Computed values

HfTiS2Se2, sheet by HSE06 (remark: doubtful: the step to a band edge, which was taken from another method's bands, may not hold here) → computed band gap 0.63 eV